Computed values

NaAlSn2Sb4 [I-4] by r2SCAN => energy of formation -0.08 eV/atom
Li2SnSe2Cl2 [P-3m1] by r2SCAN => energy of formation -1.33 eV/atom